Simulation summary

Within DFT-PBEsol, the band of the rock of CH3 bonded to Al (5 modes per cell) at the reacting site after the step O-SiMe3* + Al2Me6 → O-Al2Me5* + SiMe4 (earlier: SiMe3(NMe2) binds at O-H and loses NMe2 as HNMe2) on α-cristobalite SiO₂(101) surface with 4.9 single silanol groups per nm² (1.6 nm² cell) (remark: not checked against measurements; the product may have lower forms; less sure, as it couples to atoms that were held) is found to have an I_IR per cell (E ⊥ surface) of 15 km/mol.

The band of the antisymmetric deformation of CH3 bonded to Si (2 modes per cell) at the reacting site after the step SiH3CH3(g) → SiH2CH3* + H* (at two bonded surface atoms (bare Si and bare Si)) on H-terminated Si(110) (apart from the reaction site) (1.3 nm² cell) was studied in r²SCAN+rVV10 (remark: not checked against measurements; the product may have lower forms), where its I_IR per cell (E ⊥ surface) equals 0.9 km/mol.